{"formula": "orthorhombic AlLa2NO3", "sg": "Cmcm, orthorhombic", "xc": "r²SCAN", "theoretical band gap [eV]": 1.26}
{"formula": "CsAuSe", "sg": "Cmcm", "xc": "HSE06", "theoretical band gap [eV]": 2.58}
{"formula": "Mn3SeS2", "sg": "Cmcm", "xc": "r²SCAN", "theoretical band gap [eV]": 1.12}
{"formula": "rhombohedral AsLa2LiO6", "sg": "R-3, rhombohedral", "xc": "r²SCAN", "theoretical band gap [eV]": 4.74}
{"formula": "Na3La3Sn2Ge", "sg": "Pmc21", "xc": "HSE06", "theoretical band gap [eV]": 0.00}
{"formula": "rhombohedral O6PbSrTaTl", "sg": "R3, rhombohedral", "xc": "r²SCAN", "theoretical band gap [eV]": 2.39}
{"formula": "LiBePO4", "sg": "I-4", "xc": "HSE06", "theoretical band gap [eV]": 8.61}
{"formula": "orthorhombic dibarium ferrite (Ba2Fe2O5)", "sg": "Pbam, orthorhombic", "xc": "r²SCAN", "theoretical band gap [eV]": 2.11}
{"formula": "rhombohedral Br5LaLiNa3", "sg": "R3m, rhombohedral", "xc": "HSEsol", "theoretical band gap [eV]": 0.00}
{"formula": "cubic AlCs2F6Na", "sg": "Fm-3m, cubic", "xc": "r2SCAN+rVV10", "theoretical band gap [eV]": 8.10}
{"formula": "orthorhombic BeO3Si", "sg": "Ibam, orthorhombic", "xc": "DD-RSH-CAM", "theoretical band gap [eV]": 10.34}
{"formula": "tetragonal AsMn2RbS", "sg": "I4mm, tetragonal", "xc": "HSE06", "theoretical band gap [eV]": 1.88}